r2SCAN predicts that AuAg4 [I4/m] has a N(E) within ~0.2 eV of E_F of 0.253 states/eV per atom. PET-OMat-S (machine-learned potential) gives TaPdAl [I4mm] an average volume per atom of 15.7 Å^3/atom.